* Co12Sc2P7 (#174), neutral Va(Sc) center (12-fold site), 42-atom supercell: r2SCAN meta-GGA (remark: doubtful: the average over energy may be far from the value at the Fermi level itself, and can even change the other way) near-Fermi-level density of states (DOS, window half-width ≈ 0.4 eV) 0.501 states/eV per atom, spin polarisation of the electronic states near the Fermi level 10.21 %
* ZrTiPd (P4/nmm): GGA-PBEsol near-Fermi-level density of states (DOS, window half-width ≈ 0.4 eV) 0.839 states/eV per atom
* Y2Rh3Au (R-3m): HISS near-Fermi-level density of states (DOS, window half-width ≈ 0.4 eV) 0.590 states/eV per atom
* NbTiCN (#109): DFT-LDA near-Fermi-level density of states (DOS, window half-width ≈ 0.4 eV) 0.353 states/eV per atom
* monoclinic WP2, Sc(W) center, dopant: Sc, 8.33%: GGA-PBEsol (remark: doubtful: the average over energy may be far from the value at the Fermi level itself, and can even change the other way) near-Fermi-level density of states (DOS, window half-width ≈ 0.4 eV) 0.315 states/eV per atom
* SrGa3Al4 (P4/mmm), Sn substituting for Al, 1 in 16: WC near-Fermi-level density of states (DOS, window half-width ≈ 0.4 eV) 0.300 states/eV per atom
* CoFe4B2Si (#69), Ga(B) center, sublattice concentration 1/8: HSE06 hybrid DFT near-Fermi-level density of states (DOS, window half-width ≈ 0.4 eV) 0.270 states/eV per atom, spin polarisation of the electronic states near the Fermi level -37.84 %, total spin moment per cell 45.91 Bohr magnetons, largest atomic spin magnetic moment 2.850 Bohr magnetons
* Nb3MoRu (C2/c): HSEsol near-Fermi-level density of states (DOS, window half-width ≈ 0.4 eV) 0.337 states/eV per atom